DFT results

The reaction O-GaEt2* + O3 → O-GaEt(OOOEt)* (oxidant's insertion; following O-H* + GaEt3 → O-GaEt2* + C2H6; the grafted Ga is bonded to one O and one OH of the surface) on α-cristobalite SiO2(101) surface with a single-silanol density of 4.9 nm⁻² (1.63 nm² cell) was studied in transition-state theory on ωB97M-V//r2SCAN+rVV10 (remark: not checked against measurements; a barrierless path may exist; a higher saddle may lie on the way; one determinant describes ozone poorly; the saddle covers only a later part of the step), where its log10 of the rate constant of crossing the barrier in s⁻¹ (from the start of the path, 100 °C) equals 11.3, its log10 of the rate constant of crossing the barrier in s⁻¹ (from the start of the path, 200 °C) equals 11.5, its log10 of the rate constant of crossing the barrier in s⁻¹ (from the start of the path, 300 °C) equals 11.6 and its log10 of the rate constant of crossing the barrier in s⁻¹ (from the start of the path, 400 °C) equals 11.6.